We ran LAK on FeS2Se2Ta (space group #187) and found that its net magnetic moment is 0.4 μB/atom.

When Hf3CrN4 (space group Pm-3m) is calculated with DFT-r2SCAN, the net magnetic moment is 0.4 μB/atom.

We ran WC on MnZn (space group #221) and found that its net magnetic moment is 1.4 μB/atom.

When FeMnNi2 (space group #47) (-2% equibiaxial strain in (100)) is calculated with DFT-PBEsol, the net magnetic moment is 1.8 μB/atom.